compound, symmetry, system, theory, result
rhombohedral Ga4GdGe2Ni, "R-3m, #166", -, MACE-MPA-0 (machine-learned potential), E_f -0.4 eV atom⁻¹
rhombohedral Au4In3Sb2Sn3, "R3m, #160", -0.5% equibiaxial strain in (0001), OFR2, density of states within about 0.4 eV of the Fermi energy 0.431 states/eV per atom
trigonal Bi2GeSb2Te7, "P-3m1, #164", -, HSE06, "calculated direct gap Eg,dir 0.748 eV; hole eff. mass (directional harmonic avg.) 0.128 m₀"
monoclinic C7H4Br2O, "P21/m, #11", -1.5% equibiaxial strain in (010), LDA, hole eff. mass (directional harmonic avg.) 1.404 m₀